Rb<sub>6</sub>Cu<sub>2</sub>O<sub>5</sub> (Cm) was studied in r2SCAN, where its Cu–O nearest-neighbor distance equals 1.84 Å and its Rb–O nearest-neighbor distance equals 2.70 Å.
Sr<sub>2</sub>Ni<sub>2</sub>Ge (C2/c) was studied in r2SCAN, where its unscreened Drude ħω_p equals 2.40 eV, its lowest principal unscreened plasma frequency equals 1.35 eV, its energy of the lowest-lying plasmon equals 11.55 eV, its LSPR quality factor −ε′/ε″ (λ = 633 nm) equals 0.12, its solar absorptivity of the opaque material equals 46 % and its light transmittance τ<sub>v</sub> of a 10 nm layer equals 36 %.